We ran BEEF-vdW on Ti substituting for W (site 2 of 2) in W3Cr2N5 (P-6m2) (1 in 12) and found that its mean density of states in a window of roughly ±0.4 eV centred on EF is 0.720 states/eV per atom. When a neutral Mo self-interstitial in WMo2VSe8 (Pmm2, No. 25) (24-atom cell) is calculated with LDA (remark: doubtful: the cells may differ in a second way, such as a distortion that only some of them made, so their differences needn't come from the stated change), the mean density of states in a window of roughly ±0.4 eV centred on EF is 0.263 states/eV per atom. We ran optB88-vdW on a neutral Tl vacancy defect in AgTlVF6 (F-43m, No. 216) (36-atom cell) and found that its mean density of states in a window of roughly ±0.4 eV centred on EF is 0.486 states/eV per atom, its spin polarization around the Fermi energy is 96.61 %, its net spin magnetisation per cell is 3 Bohr magnetons and its maximum site-projected spin moment is 0.733 Bohr magnetons. When Ba2Ag2Zn4GaPb (C2, No. 5) is calculated with PBEsol, the mean density of states in a window of roughly ±0.4 eV centred on EF is 0.518 states/eV per atom and the ΔH_mix relative to BaAgZn2Ga (Imm2) and BaAgZn2Pb (Imm2) is -12.57 meV atom⁻¹. We ran BEEF-vdW on ScAl2Si2 (P-3m1, No. 164) and found that its mean density of states in a window of roughly ±0.4 eV centred on EF is 0.341 states/eV per atom. We ran r2SCAN+rVV10 on neutral C in an interstitial position in BaIr2B2 (I4/mmm, No. 139) (25-atom cell) and found that its mean density of states in a window of roughly ±0.4 eV centred on EF is 0.304 states/eV per atom. We ran r2SCAN-L on Sc8SnGe3Se4 (R-3m, No. 166) and found that its mean density of states in a window of roughly ±0.4 eV centred on EF is 0.277 states/eV per atom. When Cu4Al3 (R3m, No. 160) is calculated with rMGGAC (remark: doubtful), the mean density of states in a window of roughly ±0.4 eV centred on EF is 0.244 states/eV per atom. We ran rMS-RPBEl on Fe5Al3 (Im-3m, No. 229) and found that its mean density of states in a window of roughly ±0.4 eV centred on EF is 0.909 states/eV per atom, its spin polarization around the Fermi energy is -28.89 % and its maximum site-projected spin moment is 2.215 Bohr magnetons. We ran HISS on SrCo3Ge2 (P6/mmm) and found that its mean density of states in a window of roughly ±0.4 eV centred on EF is 0.323 states/eV per atom. We ran optB88-vdW on a neutral Nb vacancy defect in NbV5Mo2 (I4/mmm, No. 139) (32-atom cell) and found that its mean density of states in a window of roughly ±0.4 eV centred on EF is 1.288 states/eV per atom. When Zr replacing Ba in cubic BaFeO3 (1 in 8) is calculated with PBEsol, the mean density of states in a window of roughly ±0.4 eV centred on EF is 0.299 states/eV per atom, the net spin magnetisation per cell is 27.35 Bohr magnetons and the maximum site-projected spin moment is 2.789 Bohr magnetons. When Ag2Ga2Te3Se (Fmm2) is calculated with N12, the mean density of states in a window of roughly ±0.4 eV centred on EF is 0.131 states/eV per atom and the ΔH_mix relative to AgGaTe2 (P-4m2) and AgGaSe2 (P-4m2) is 8.437 meV atom⁻¹. We ran r2SCAN+D3(BJ) on Bi replacing Cd (4-fold site) in NaCd4As3 (R-3m, No. 166) (1 in 16) and found that its mean density of states in a window of roughly ±0.4 eV centred on EF is 0.144 states/eV per atom. We ran TM on a neutral S vacancy defect (site 3 of 7) in TiMo3S7Se (Pm, No. 6) (24-atom cell) and found that its mean density of states in a window of roughly ±0.4 eV centred on EF is 0.229 states/eV per atom. When Mn replacing Ti in Ti2TaSn (P42/mmc, No. 131) (1 in 16) is calculated with r²SCAN (remark: doubtful: the cells may be in different spin or electronic states, so their differences needn't come from the stated change), the mean density of states in a window of roughly ±0.4 eV centred on EF is 1.062 states/eV per atom and the net spin magnetisation per cell is 8.624 Bohr magnetons. We ran HISS on a neutral P vacancy (9-fold site) in CrNiP (P-62m) (27-atom cell) and found that its mean density of states in a window of roughly ±0.4 eV centred on EF is 0.222 states/eV per atom, its spin polarization around the Fermi energy is 22.64 %, its net spin magnetisation per cell is 30.69 Bohr magnetons and its maximum site-projected spin moment is 3.605 Bohr magnetons. We ran r²SCAN on Pb replacing In in La2Sc2In2O (I4/mmm, No. 139) (1 in 10) and found that its mean density of states in a window of roughly ±0.4 eV centred on EF is 0.662 states/eV per atom. When Ge replacing Si in LiNi2Si (Fm-3m, No. 225) (1 in 8) is calculated with r2SCAN+SOC, the mean density of states in a window of roughly ±0.4 eV centred on EF is 0.543 states/eV per atom. We ran r2SCAN+SOC on neutral antisite Rh on the Al sublattice (next to 5 Al, 4 Rh, 4 Ru and 1 Ta) in TaRu2RhAl2 (P4mm, No. 99) (48-atom cell) and found that its mean density of states in a window of roughly ±0.4 eV centred on EF is 0.541 states/eV per atom. When Cd replacing Ag in NiAgCu2In2 (P3m1, No. 156) (1 in 6) is calculated with r²SCAN, the mean density of states in a window of roughly ±0.4 eV centred on EF is 0.322 states/eV per atom. When As substituting for Si in Ir3NiSi2 (P-4m2) (1 in 8) is calculated with PBEsol, the mean density of states in a window of roughly ±0.4 eV centred on EF is 0.592 states/eV per atom. We ran r²SCAN on neutral B in an interstitial position in Ba3Au2In7 (C2/m, No. 12) (36-atom cell) and found that its mean density of states in a window of roughly ±0.4 eV centred on EF is 0.420 states/eV per atom. We ran r2SCAN+SOC on As replacing Ge in HfTi9Ge6 (P312, No. 149) (1 in 12) and found that its mean density of states in a window of roughly ±0.4 eV centred on EF is 0.696 states/eV per atom. We ran r2SCAN+D3(BJ)-ATM on a neutral Y vacancy defect in Y4PdGa12 (Im-3m, No. 229) (34-atom cell) and found that its mean density of states in a window of roughly ±0.4 eV centred on EF is 0.310 states/eV per atom. We ran optB88-vdW on Cu replacing Rh in MgZrRh (Pnma, No. 62) (1 in 8) and found that its mean density of states in a window of roughly ±0.4 eV centred on EF is 0.615 states/eV per atom. When TiTaNbMo5 (Immm) is calculated with SG4, the mean density of states in a window of roughly ±0.4 eV centred on EF is 0.817 states/eV per atom. When a neutral Si vacancy defect (next to 1 Ge, 1 Si and 2 Sn) in Sn3Ge3Si (Cm, No. 8) (42-atom cell) is calculated with PBEsol (remark: doubtful: a label or description may not fit the structure that was computed), the mean density of states in a window of roughly ±0.4 eV centred on EF is 0.214 states/eV per atom. We ran optB88-vdW on Lu replacing Nb in A15 Nb3Ir (8.33% Lu) and found that its mean density of states in a window of roughly ±0.4 eV centred on EF is 0.756 states/eV per atom. We ran HISS on a neutral Ag vacancy defect (9-fold site) in Mg6YAg4 (P-6m2, No. 187) (33-atom cell) and found that its mean density of states in a window of roughly ±0.4 eV centred on EF is 0.350 states/eV per atom. When As replacing In in PdIn (Pm-3m, No. 221) (1 in 16) is calculated with rev-vdW-DF2, the mean density of states in a window of roughly ±0.4 eV centred on EF is 0.351 states/eV per atom. We ran LDA on Cu2ZnO4 (R3m) and found that its mean density of states in a window of roughly ±0.4 eV centred on EF is 0.711 states/eV per atom.